Calculated properties

Calculations on dicarbonyl(methylcyclopentadienyl)(nitrosyl)molybdenum adsorbed on a full inhibitor layer of acetylacetone (enol) (bound by Hacac + OH* → C5H7O2* + H2O; 3.6 per nm²), less one molecule per cell, on a-Al₂O₃ with an OH site density of 7.2 sites/nm² (1.11 nm² cell) with transition-state theory on optB88-vdW//r2SCAN+rVV10 (remark: not checked against measurements; one patch of a glass that a learned potential made; the slab has a lower form; with estimated vibrations) yield an Arrhenius activation energy Ea,des for desorption of the intact molecule, T = 250 °C of 0.75 eV, a base-10 logarithm of the rate constant for desorption of the intact molecule in s⁻¹ at 150 °C of 8.9, a base-10 logarithm of the rate constant for desorption of the intact molecule in s⁻¹ at 250 °C of 10.7 and a base-10 logarithm of the rate constant for desorption of the intact molecule in s⁻¹ at 350 °C of 11.8.
With transition-state theory on optB88-vdW//r2SCAN+rVV10, we obtain for isopropoxodimethylaluminium adsorbed on amorphous Si3N4 with 4.3 NH2 and 4.3 NH per nm² (1.16 nm² cell) (remark: not checked against measurements; one patch of a glass that a learned potential made; the slab has a lower form) an Arrhenius activation energy Ea,des for desorption of the intact molecule, T = 250 °C of 1.88 eV, a base-10 logarithm of the rate constant for desorption of the intact molecule in s⁻¹ at 150 °C of -2.1, a base-10 logarithm of the rate constant for desorption of the intact molecule in s⁻¹ at 250 °C of 2.2, a base-10 logarithm of the rate constant for desorption of the intact molecule in s⁻¹ at 350 °C of 5.1 and a base-10 logarithm of the rate constant for desorption of the intact molecule in s⁻¹ at 450 °C of 7.2.